Formula  Symmetry  Case  Theory  Remark  Result
monoclinic HfO₂  -  Sn_{Hf}-C_{O}, O sublattice position coordinated by 4 Hf atoms, mean separation 2.20 Å, total spin magnetization 2 μB (charge state 0), 1 μB (charge state -1), metastable state of the 0 defect  DFT (r2SCAN)  one charge is never the lowest (negative U); such values missed their lab check  emission FWHM at 0 K for electron capture in charge state 0 0.49 eV
4H-SiC  No. 186  Mg_{Si}-B_{C}, cubic-like C and Si lattice sites, q = -1: m_tot = 0 μ_B, q = -2: m_tot = 1 μ_B, metastable geometry used for q = -1  DD-r²SCAN  such values missed their lab check  emission FWHM at 0 K for electron capture in charge state -1 0.44 eV; PL FWHM (0 K, hole capture, initial charge -2) 0.40 eV